{"formula": "Ta₂Nb₂CN₃(112̄0) slab", "sg": "#164", "case": "7.7 Å film", "xc": "DFT-PBEsol", "electronic DOS in a window of about ±0.2 eV centered on the Fermi energy [states/eV per atom]": 0.531}